Computed values

* Ba2ZnO3 in No. 15: vdW-DF2 (remark: doubtful: it includes the strain energy of another functional's geometry) heat of formation -2.5 eV per atom
* Au3Cu in I4/mmm, (100) surface, 9.9 Å film: HSE calculated bandgap energy 0.0 eV [experiment: bulk Au3Cu (ordered L1_2, Pm-3m): band gap = 0 eV (metallic, no gap)]
* Fe2Co in No. 139: r²SCAN DOS within ~0.2 eV of EF 0.339 states/eV per atom, ⟨vF⟩ 6.125 10⁵ m/s, electron spin polarization in an energy window around EF -23.91 %, largest local spin magnetic moment μ_spin 2.941 μ_B
* SrMg2As2(11-20) in No. 164, 13.2 Å film: HSE γ_surf 0.8 J/m^2
* ordered PdNiAs0.5P0.5 in No. 99: PET-OMat-S (machine-learned potential) V/N 14 Å³/atom
* Ti5Mo in No. 2, neutral vacant Ti site (13-fold site), 36-atom cell, Mo-rich: r²SCAN formation energy 2.6 eV
* ZrBrCl, neutral Br-on-Cl antisite in a sheet, 36-atom cell: HSE calculated largest energy gap near the Fermi level 1.475 eV, calculated HOMO-LUMO gap 1.475 eV
* γ2-Mn5Al8 in No. 160, Hf substituting for Mn (next to 3 Al and 9 Mn), 1 in 10: r²SCAN unit cell dimension a 13.02 Å, c lattice constant 7.836 Å, average distance from the dopant site to its 12 nearest neighbors 2.746 Å, ΔV_atom/V_atom 2.984 %
* Mg2ScTaO6 in No. 146, Zr substituting for Sc, 1 in 4: r²SCAN (remark: doubtful) substitutional energy 2.1 eV
* MgAg2SnTe4 in No. 82, Cu substituting for Ag (site 2 of 2), 1 in 8: BEEF-vdW (remark: doubtful: it includes the strain energy of another functional's geometry) substitutional energy 0.2 eV
* Sr2LaAg6, (10-10) film, about 14 Å thick ({11-20} on the underlying hexagonal axes), with Cd for the outermost Ag: HSE work function φ 3.5 eV
* Mg2InPN4 in No. 31: GGA-PBEsol calculated largest energy gap near the Fermi level 1.863 eV, calculated HOMO-LUMO gap 1.863 eV